First-principles data

MoSTe (Pm, #6), tellurium-site bismuth (Bi_Te) (site 2 of 4), 25% Bi substitution / r²SCAN+D3(BJ) / cell parameter a: 6.093 Å / lattice constant b: 3.294 Å / cell length c: 13.12 Å / mean distance between the dopant and its 3 nearest neighbours: 2.854 Å / relative change in mean atomic volume: -0.314 %
C49 TiSi2 (Cmcm), (001) surface, 8.9 Å film / SevenNet-0 (machine-learned potential) / surface energy per unit area: 1.3 J m⁻²